DFT results

compound & case & functional & remark & isotropic ⁶⁷Zn hyperfine coupling [MHz] & principal ⁶⁷Zn hyperfine value (smallest in size) [MHz] & principal ⁶⁷Zn hyperfine value (middle in size) [MHz] & principal ⁶⁷Zn hyperfine value (largest in size) [MHz] \\
\hline
a-InGaZnO4 (cooling rate 270 K/ps) & Zn atom (neighbours O at 1.86, 2.02, 2.11 and 2.18 Å; H at 1.68 Å; nearest metal Zn at 2.71 Å; 1.68 Å from the defect) at interstitial H (charge 0; as H on metal; nearest metals Zn at 1.7 Å, Zn at 1.7 Å, Zn at 2.6 Å, Zn at 2.7 Å and Zn at 3.0 Å) & HSE06 on r2SCAN geometries & a learned potential made the glass; the isotropic part lacks core polarization; this form is never the stable one in HSE06 & -14.4 & 0.8 & -14.4 & -29.7 \\